DFT results

DFT-PBE gives the ordered Hf0.5Zr0.5O2 (010) surface (P2_1/m) (slab thickness = 5.4 Å) an electron affinity of 2.81 eV.

DFT-PBE predicts that the Ti2CuAl3 (010) surface (Cm) (slab thickness = 3.8 Å) has a specific surface energy of 1.77 J/m².

DFT-PBEsol gives neutral niobium on the lutetium site (site 2 of 2) in ordered LuTa0.5Nb0.5O4 (P2) (24-atom host supercell, chemical potentials taken from the elemental phases) a formation energy E_f of 4.90 eV.

revPBE+D3 gives the (11-20) surface of Cd2Zn3S4Te (R3m) (4.1 Å film) an ionization potential of 5.78 eV.

DFT-PBE gives YSc4N5 (C2/m) a cell length a of 10.78 Å, a lattice parameter b of 3.250 Å, a unit-cell parameter c of 7.974 Å, a mass density of 4.626 g/cm3, an average nearest-neighbor distance ⟨dNN⟩ of 2.236 Å and a lattice parameter β (conventional cell) of 119.5 deg.

PET-OMAD-S (machine-learned potential) gives ZrTi2N3 (Immm) a VRH shear modulus G of 140.0 GPa, a Young's modulus (Voigt–Reuss–Hill average) of 355.7 GPa, a maximum phonon frequency at Γ (simulation cell) of 587.0 cm-1, a ZrN–TiN mixing energy (Fm-3m endmembers as reference) of 53.40 meV per atom, a VRH Poisson's ratio of 0.270 and a polycrystalline longitudinal sound velocity of 8.455 km/s.

DFT-PBE gives oxygen incorporated on the sulfur sublattice (site 1 of 4) in ordered W0.25Mo0.75S2 (P-6m2) (on 1 of 24 sublattice sites) (remark: doubtful: it includes the strain energy of another functional's geometry) a substitution energy of -1.33 eV.

PET-MAD-S 1.6 (machine-learned potential) predicts that a neutral Cu interstitial in CdHgTe2 (P1) (24-atom cell, from the pure elements) has a formation energy E_f of 0.70 eV.

DFT-PBE predicts that LiAgSnAs2 (P-4m2) has a N(E) within ~0.4 eV of EF of 0.166 states/eV per atom.

DFT-PBEsol gives GeSi7 (Pm) a computed widest gap in the density of states around EF of 0.412 eV and a computed gap between the highest occupied and lowest unoccupied levels of 0.412 eV.

DFT-PBE gives the NbMo2 (0001) surface (P-3m1) (slab thickness = 5.6 Å) an average nearest-neighbor distance ⟨dNN⟩ of 2.547 Å, a film thickness measured between the outermost atomic centers of 4.073 Å and a minimum distance between any two atoms of 2.480 Å.

DFT-PBEsol gives the alpha-B (0001) surface (R-3m) (slab thickness = 12.5 Å) a specific surface energy of 3.65 J/m².